Simulation summary

triclinic Fe₆OF₁₁ [#1] by r²SCAN+U -> conduction-band density-of-states effective mass 21 mₑ, effective density of states in the conduction band at 300 K 2.4e+21 cm^-3, energy offset of the next same-spin conduction band 0.10 eV, energy offset to the CBM of the other spin channel 1.70 eV, valence-band density-of-states effective mass 28 mₑ, VB effective density of states at 300 K 3.8e+21 cm^-3
orthorhombic SnO₂ [#60] by r2SCAN meta-GGA -> conduction-band density-of-states effective mass 0.22 mₑ, effective density of states in the conduction band at 300 K 2.6e+18 cm^-3, energy separation to the next conduction band 1.28 eV, hole effective mass m_p* 2.9 mₑ, valence-band density-of-states effective mass 5.1 mₑ, VB effective density of states at 300 K 2.9e+20 cm^-3
trigonal NaAgHfCl₆ [#163] by r²SCAN+rVV10 -> conduction-band density-of-states effective mass 11 mₑ, effective density of states in the conduction band at 300 K 9.4e+20 cm^-3, energy separation to the next conduction band 0.00 eV, hole effective mass m_p* 15 mₑ, valence-band density-of-states effective mass 20 mₑ, VB effective density of states at 300 K 2.2e+21 cm^-3
RbNaAu2Se2 [Amm2] by r²SCAN+rVV10 -> conduction-band density-of-states effective mass 0.66 mₑ, effective density of states in the conduction band at 300 K 1.3e+19 cm^-3, energy separation to the next conduction band 0.24 eV, hole effective mass m_p* 0.95 mₑ, valence-band density-of-states effective mass 0.98 mₑ, VB effective density of states at 300 K 2.4e+19 cm^-3
trigonal Ca₃Sb₂ [#164] by r²SCAN+rVV10 -> conduction-band density-of-states effective mass 1.1 mₑ, effective density of states in the conduction band at 300 K 3e+19 cm^-3, energy separation to the next conduction band 0.83 eV, hole effective mass m_p* 0.42 mₑ, valence-band density-of-states effective mass 0.58 mₑ, VB effective density of states at 300 K 1.1e+19 cm^-3
Cs2CaCd2Se4 [C2/m] by r²SCAN+rVV10 -> conduction-band density-of-states effective mass 0.26 mₑ, effective density of states in the conduction band at 300 K 3.3e+18 cm^-3, energy separation to the next conduction band 0.82 eV, hole effective mass m_p* 0.99 mₑ, valence-band density-of-states effective mass 1.6 mₑ, VB effective density of states at 300 K 4.8e+19 cm^-3
Cs2VI2Br4 [I4/mmm] by r²SCAN+U+rVV10 -> conduction-band density-of-states effective mass 1.2 mₑ, effective density of states in the conduction band at 300 K 3.2e+19 cm^-3, energy offset of the next same-spin conduction band 0.26 eV, energy offset to the CBM of the other spin channel 1.01 eV, hole effective mass m_p* 1.2 mₑ, valence-band density-of-states effective mass 2.1 mₑ
monoclinic TlFeCr₂O₈ [#12] by r²SCAN+U -> conduction-band density-of-states effective mass 6.7 mₑ, effective density of states in the conduction band at 300 K 4.3e+20 cm^-3, energy offset of the next same-spin conduction band 0.08 eV, hole effective mass m_p* 3.7 mₑ, valence-band density-of-states effective mass 11 mₑ, VB effective density of states at 300 K 8.6e+20 cm^-3
BaFe2Nb2(PO4)6 [P21/c] by r²SCAN+U -> conduction-band density-of-states effective mass 21 mₑ, effective density of states in the conduction band at 300 K 2.5e+21 cm^-3, energy offset of the next same-spin conduction band 0.01 eV, hole effective mass m_p* 7.8 mₑ, valence-band density-of-states effective mass 6.7 mₑ, VB effective density of states at 300 K 4.3e+20 cm^-3
SrCaNI [R3m] by r²SCAN+rVV10 -> conduction-band density-of-states effective mass 1.3 mₑ, effective density of states in the conduction band at 300 K 3.8e+19 cm^-3, energy separation to the next conduction band 1.08 eV, hole effective mass m_p* 12 mₑ, valence-band density-of-states effective mass 28 mₑ, VB effective density of states at 300 K 3.6e+21 cm^-3
n = 3 Ruddlesden-Popper Ca₄Ti₃O₁₀ by r2SCAN meta-GGA -> conduction-band density-of-states effective mass 1.6 mₑ, effective density of states in the conduction band at 300 K 4.9e+19 cm^-3, energy separation to the next conduction band 0.00 eV, hole effective mass m_p* 6.4 mₑ, valence-band density-of-states effective mass 14 mₑ, VB effective density of states at 300 K 1.3e+21 cm^-3
triclinic KMnHP₃O₁₀ [#2] by r²SCAN+U -> conduction-band density-of-states effective mass 5.4 mₑ, effective density of states in the conduction band at 300 K 3.1e+20 cm^-3, energy offset of the next same-spin conduction band 0.17 eV, energy offset to the CBM of the other spin channel 2.17 eV, hole effective mass m_p* 4.9 mₑ, valence-band density-of-states effective mass 5.2 mₑ
Sr3MnO5 [I4/mcm] by r²SCAN+U -> conduction-band density-of-states effective mass 28 mₑ, effective density of states in the conduction band at 300 K 3.6e+21 cm^-3, energy offset of the next same-spin conduction band 0.00 eV, hole effective mass m_p* 3.6 mₑ, valence-band density-of-states effective mass 4.9 mₑ, VB effective density of states at 300 K 2.7e+20 cm^-3
triclinic Ni₂CoSbO₆ [#1] by r²SCAN+U -> conduction-band density-of-states effective mass 9.5 mₑ, effective density of states in the conduction band at 300 K 7.4e+20 cm^-3, energy offset of the next same-spin conduction band 0.20 eV, hole effective mass m_p* 6.6 mₑ, valence-band density-of-states effective mass 7.4 mₑ, VB effective density of states at 300 K 5.1e+20 cm^-3
monoclinic Ho₃ONSe₂ [#12] by r2SCAN meta-GGA -> conduction-band density-of-states effective mass 1.8 mₑ, effective density of states in the conduction band at 300 K 6.3e+19 cm^-3, energy separation to the next conduction band 0.07 eV, hole effective mass m_p* 1.0 mₑ, valence-band density-of-states effective mass 2.0 mₑ, VB effective density of states at 300 K 6.9e+19 cm^-3
SmAgS2 [P43212] by r2SCAN meta-GGA -> conduction-band density-of-states effective mass 1.1 mₑ, effective density of states in the conduction band at 300 K 2.7e+19 cm^-3, energy separation to the next conduction band 0.00 eV, hole effective mass m_p* 1.5 mₑ, valence-band density-of-states effective mass 2.8 mₑ, VB effective density of states at 300 K 1.2e+20 cm^-3
triclinic C₁₈H₂₀B₂F₆MnN₁₂Sb [#2] by r²SCAN+rVV10 -> conduction-band density-of-states effective mass 4.0 mₑ, effective density of states in the conduction band at 300 K 2e+20 cm^-3, energy offset of the next same-spin conduction band 0.01 eV, energy offset to the CBM of the other spin channel 1.45 eV, valence-band density-of-states effective mass 16 mₑ, VB effective density of states at 300 K 1.6e+21 cm^-3
triclinic Rb₂AuBr₂Cl₂ [#2] by r²SCAN+rVV10 -> conduction-band density-of-states effective mass 12 mₑ, effective density of states in the conduction band at 300 K 1.1e+21 cm^-3, energy offset of the next same-spin conduction band 1.94 eV, hole effective mass m_p* 6.9 mₑ, valence-band density-of-states effective mass 14 mₑ, VB effective density of states at 300 K 1.3e+21 cm^-3
rhombohedral TlSrSCl [#160] by r²SCAN+rVV10 -> conduction-band density-of-states effective mass 3.3 mₑ, effective density of states in the conduction band at 300 K 1.5e+20 cm^-3, energy separation to the next conduction band 0.88 eV, hole effective mass m_p* 1.0 mₑ, valence-band density-of-states effective mass 1.1 mₑ, VB effective density of states at 300 K 3e+19 cm^-3
orthorhombic LiBa₂Ge₃ [#70] by r2SCAN meta-GGA -> conduction-band density-of-states effective mass 3.4 mₑ, effective density of states in the conduction band at 300 K 1.6e+20 cm^-3, energy separation to the next conduction band 0.00 eV, hole effective mass m_p* 1.3 mₑ, valence-band density-of-states effective mass 1.9 mₑ, VB effective density of states at 300 K 6.8e+19 cm^-3
orthorhombic RbMnZrF₇ [#63] by r²SCAN+U -> conduction-band density-of-states effective mass 9.0 mₑ, effective density of states in the conduction band at 300 K 6.8e+20 cm^-3, energy offset of the next same-spin conduction band 0.00 eV, valence-band density-of-states effective mass 34 mₑ, VB effective density of states at 300 K 5e+21 cm^-3, splitting between the top valence band and the next same-spin band 0.00 eV
monoclinic AlCrW₂O₈ [#13] by r²SCAN+U -> conduction-band density-of-states effective mass 5.5 mₑ, effective density of states in the conduction band at 300 K 3.2e+20 cm^-3, energy offset of the next same-spin conduction band 0.13 eV, hole effective mass m_p* 16 mₑ, valence-band density-of-states effective mass 9.4 mₑ, VB effective density of states at 300 K 7.2e+20 cm^-3
rhombohedral Na₂AgInBr₆ [#146] by r²SCAN+rVV10 -> conduction-band density-of-states effective mass 0.41 mₑ, effective density of states in the conduction band at 300 K 6.7e+18 cm^-3, energy separation to the next conduction band 3.31 eV, hole effective mass m_p* 2.4 mₑ, valence-band density-of-states effective mass 5.4 mₑ, VB effective density of states at 300 K 3.1e+20 cm^-3
post-perovskite Fe₂O₃ [#63] by r²SCAN+U -> conduction-band density-of-states effective mass 2.2 mₑ, effective density of states in the conduction band at 300 K 8.4e+19 cm^-3, energy offset of the next same-spin conduction band 0.00 eV, energy offset to the CBM of the other spin channel 0.04 eV, hole effective mass m_p* 1.0 mₑ, valence-band density-of-states effective mass 0.99 mₑ
cubic Ba₂Br₃Cl [#224] by r²SCAN+rVV10 -> conduction-band density-of-states effective mass 1.8 mₑ, effective density of states in the conduction band at 300 K 6.1e+19 cm^-3, energy separation to the next conduction band 0.00 eV, hole effective mass m_p* 1.1 mₑ, valence-band density-of-states effective mass 4.5 mₑ, VB effective density of states at 300 K 2.4e+20 cm^-3
triclinic MnV₃(PO₄)₆ [#1] by r²SCAN+U -> conduction-band density-of-states effective mass 3.6 mₑ, effective density of states in the conduction band at 300 K 1.7e+20 cm^-3, energy offset of the next same-spin conduction band 0.02 eV, energy offset to the CBM of the other spin channel 0.16 eV, hole effective mass m_p* 43 mₑ, valence-band density-of-states effective mass 11 mₑ
monoclinic MnCrSbF₆ [#15] by r²SCAN+U -> conduction-band density-of-states effective mass 6.7 mₑ, effective density of states in the conduction band at 300 K 4.3e+20 cm^-3, energy offset of the next same-spin conduction band 0.00 eV, hole effective mass m_p* 18 mₑ, valence-band density-of-states effective mass 14 mₑ, VB effective density of states at 300 K 1.3e+21 cm^-3
Sr3GaN3 [P63/m] by r2SCAN meta-GGA -> conduction-band density-of-states effective mass 0.25 mₑ, effective density of states in the conduction band at 300 K 3.1e+18 cm^-3, energy separation to the next conduction band 1.35 eV, hole effective mass m_p* 1.9 mₑ, valence-band density-of-states effective mass 5.4 mₑ, VB effective density of states at 300 K 3.1e+20 cm^-3
tetragonal ScOF [#92] by r2SCAN meta-GGA -> conduction-band density-of-states effective mass 4.6 mₑ, effective density of states in the conduction band at 300 K 2.5e+20 cm^-3, energy separation to the next conduction band 0.00 eV, hole effective mass m_p* 4.0 mₑ, valence-band density-of-states effective mass 3.9 mₑ, VB effective density of states at 300 K 1.9e+20 cm^-3
AuAlTe2 [P1] by r²SCAN+rVV10 -> conduction-band density-of-states effective mass 0.72 mₑ, effective density of states in the conduction band at 300 K 1.5e+19 cm^-3, energy separation to the next conduction band 0.19 eV, hole effective mass m_p* 0.43 mₑ, valence-band density-of-states effective mass 0.52 mₑ, VB effective density of states at 300 K 9.5e+18 cm^-3
triclinic C₂₂H₃₆N₄O₁₂ [#2] by r²SCAN+rVV10 -> conduction-band density-of-states effective mass 6.5 mₑ, effective density of states in the conduction band at 300 K 4.2e+20 cm^-3, energy separation to the next conduction band 0.35 eV, hole effective mass m_p* 7.6 mₑ, valence-band density-of-states effective mass 8.7 mₑ, VB effective density of states at 300 K 6.4e+20 cm^-3
rhombohedral Li₂NiSn₃O₈ [#166] by r²SCAN+U -> conduction-band density-of-states effective mass 0.37 mₑ, effective density of states in the conduction band at 300 K 5.7e+18 cm^-3, energy offset of the next same-spin conduction band 1.32 eV, hole effective mass m_p* 16 mₑ, valence-band density-of-states effective mass 24 mₑ, VB effective density of states at 300 K 3e+21 cm^-3